DFT results

- Pb2CdSnTe4 (P2/m): WC V/N 32 A^3/atom
- FMg6NSi2 (Fm-3m, no. 225), +1.6% (111) biaxial strain: r²SCAN V/N 16 A^3/atom
- GeHfMnRh (F-43m, no. 216): revPBE0 V/N 15 A^3/atom
- CuPTe3 (P42/mnm, no. 136), -1.5% (001) biaxial strain: PBEsol V/N 26 A^3/atom
- CGe2MoWY2 (Cm, no. 8): SevenNet-0 (machine-learned potential) V/N 19 A^3/atom
- Cu4Pb5Y2 (I4/mmm, no. 139): PBEsol V/N 22 A^3/atom
- Hf3Se3Te5Zr (P3m1, no. 156), at p = 3 GPa: optPBE-vdW V/N 27 A^3/atom
- ordered Mg0.5Cd0.5Cl (P63/mmc, no. 194): r²SCAN+rVV10 V/N 27 A^3/atom
- VNbTaO6 (P42nm): r²SCAN (remark: not the ground state) V/N 12 A^3/atom
- As3Ga8P4Sb (P3m1, no. 156): GFN1-xTB (tight binding) V/N 24 A^3/atom
- TeZr2 (P63/mmc, no. 194): PBEsol V/N 24 A^3/atom
- AlCu2Ga5La2 (Amm2, no. 38): r²SCAN V/N 19 A^3/atom